trigonal NbPt2SSe5 in P3m1, no. 156 by r2SCAN (remark: doubtful: it includes the strain energy of another functional's geometry) => ΔH_f -0.6 eV per atom
rhombohedral In2ZrI6 in R-3, no. 148 by PBEsol (remark: doubtful: it includes the strain energy of another functional's geometry) => ΔH_f -0.9 eV per atom
rhombohedral Au5Ge in R32, no. 155 by r2SCAN-L (remark: doubtful: it includes the strain energy of another functional's geometry) => ΔH_f 0.1 eV per atom
ReNi7 in Fm-3m by PBEsol => ΔH_f 0.1 eV per atom
Ba2TlNbO6 in Fm-3m by r2SCAN => ΔH_f -2.6 eV per atom
tetragonal Fe5Co3 in I4/mmm, no. 139 by BLYP (remark: doubtful: it includes the strain energy of another functional's geometry) => ΔH_f 0.0 eV per atom
Pb2NbO4 in I4/mmm by r2SCAN => ΔH_f -1.8 eV per atom
hexagonal LaSeH in P-6m2, no. 187 by r2SCAN => ΔH_f -1.8 eV per atom
triclinic Zn2CrS4 in P1, no. 1 by rev-vdW-DF2 (remark: not the ground state) => ΔH_f -0.5 eV per atom
Ga5BP4Sb2 in Pmm2 by r2SCAN+D3(BJ) (remark: doubtful: it includes the strain energy of another functional's geometry) => ΔH_f -0.2 eV per atom
Ti4Al2Sn5Ge in Cm by PET-OMat-S (machine-learned potential) => ΔH_f -0.2 eV per atom
tetragonal CaSc2CSn in P4/mmm, no. 123 by LAK => ΔH_f -0.6 eV per atom
YPd in Cmcm by HSE06 => ΔH_f -1.1 eV per atom; vs experiment: YPd (phase not stated): formation enthalpy -0.984 eV/atom (298 K, high temperature calorimetry)
monoclinic C20H28Cl2O4 in P21/c, no. 14 by r2SCAN+D3(BJ) => ΔH_f -0.3 eV per atom
trigonal InGaB2N4 in P3m1, no. 156 by RPA@r2SCAN => ΔH_f -0.2 eV per atom
orthorhombic Zr2CoPd3Ge3 in Amm2, no. 38 by PBEsol => ΔH_f -0.7 eV per atom
trigonal Co4Pd3Ni3 in P3m1, no. 156 by optB86b-vdW (remark: doubtful: it includes the strain energy of another functional's geometry) => ΔH_f 0.1 eV per atom
rhombohedral Fe6GaSi in R-3m, no. 166 by r2SCAN => ΔH_f -0.1 eV per atom
CsCl-type CuSc by LDA => ΔH_f -0.3 eV per atom
tetragonal MnOsSe2 in P-4m2, no. 115 by MS0 (remark: doubtful: it includes the strain energy of another functional's geometry) => ΔH_f 0.0 eV per atom
NbRh in Cmmm by r2SCAN => ΔH_f -0.4 eV per atom
K3Tl2AuO2Te in P-4m2 by PBEsol => ΔH_f -0.8 eV per atom
hexagonal Mg3S2Te in P63mc, no. 186 by SevenNet-0 (machine-learned potential) => ΔH_f -1.2 eV per atom
tetragonal Ni3Pt4Cu in P4/mmm, no. 123 by PBEsol => ΔH_f -0.1 eV per atom